DFT results

Measurements on B6Co21Sn2 (Fm-3m) find a saturation moment per atom of 0.514 μB (tau (Cr23C6 type), per Co atom, extrapolated to 0 K and infinite field). DFT (PBE) gives B$_6$Co$_{21}$Sn$_2$ (space group Fm$\bar{3}$m, cubic) a magnetization M of 0.68 μB/atom.